{"compound": "N2 on the (0001) face of ruthenium precovered by 1,3-cyclohexadiene at 1.9 per nm²", "system": "1.59 nm² cell, chd: 1,3-cyclohexadiene", "method": "rev-vdW-DF2", "remark": "this method missed its lab check on clean surfaces", "binding energy to the surface (negative if bound) [eV]": -0.79}